Within r2SCAN meta-GGA, the Cl2HgO2Pb2(010) surface in No. 12 (3.9 Å film) is found to have a mean NN distance of 2.293 Å, a separation of the film's two opposite outermost atomic planes of 2.046 Å and a shortest nearest-neighbor distance of 2.028 Å.

Within r2SCAN meta-GGA, the Bi2Rh2Sr(010) surface in No. 11 (4.7 Å film) is found to have a mean NN distance of 2.689 Å, a separation of the film's two opposite outermost atomic planes of 3.302 Å and a shortest nearest-neighbor distance of 2.634 Å.

The (110) surface of LiBi in P4/mmm (16.5 Å film) was studied in DFT (PBEsol), where its mean NN distance equals 3.074 Å, its separation of the film's two opposite outermost atomic planes equals 13.89 Å and its shortest nearest-neighbor distance equals 3.013 Å.

the Cl6Cs2Mn(110) surface in No. 225 (10.7 Å film) was studied in HSE06 hybrid DFT, where its mean NN distance equals 2.572 Å, its separation of the film's two opposite outermost atomic planes equals 10.46 Å and its shortest nearest-neighbor distance equals 2.258 Å.

Within DFT (PBEsol), the N2SbU2(11-20) surface in No. 164 (5.7 Å film) is found to have a mean NN distance of 2.344 Å, a separation of the film's two opposite outermost atomic planes of 4.176 Å and a shortest nearest-neighbor distance of 2.129 Å.

Within r2SCAN meta-GGA, the F2O3Sr4(010) surface in No. 12 (5.4 Å film) is found to have a mean NN distance of 2.350 Å, a separation of the film's two opposite outermost atomic planes of 3.698 Å and a shortest nearest-neighbor distance of 2.223 Å.

Within HSE06 hybrid DFT, the (001) surface of CaSn2Te3 in Immm (13.4 Å film) is found to have a mean NN distance of 3.040 Å, a separation of the film's two opposite outermost atomic planes of 11.39 Å and a shortest nearest-neighbor distance of 3.028 Å.

the CoPdZn2(110) surface in No. 123 (8.2 Å film) was studied in r2SCAN meta-GGA, where its mean NN distance equals 2.487 Å, its separation of the film's two opposite outermost atomic planes equals 7.008 Å and its shortest nearest-neighbor distance equals 2.457 Å.

Within DFT (PBEsol), a (11-20) film of In4NP3 (about 10 Å thick, with As for the outermost P) is found to have a mean NN distance of 2.383 Å, a vertical height h between the lowest and highest atoms of 9.081 Å and a separation between a replacement atom and the closest atom in the rest of the thin film of 2.557 Å.

Within r2SCAN meta-GGA, the (100) surface of Y4CSn2 in I4/mmm (7.1 Å film) is found to have a mean NN distance of 2.658 Å, a separation of the film's two opposite outermost atomic planes of 5.243 Å and a shortest nearest-neighbor distance of 2.375 Å.

Within r2SCAN meta-GGA, the Cu4Y3Zn2(110) surface in No. 12 (3.9 Å film) is found to have a mean NN distance of 2.574 Å, a separation of the film's two opposite outermost atomic planes of 2.971 Å and a shortest nearest-neighbor distance of 2.478 Å.

CuLi5Zn in No. 5 was studied in r2SCAN meta-GGA (remark: doubtful: the k-mesh, or the interpolation on it, may be too coarse), where its mean NN distance equals 2.589 Å.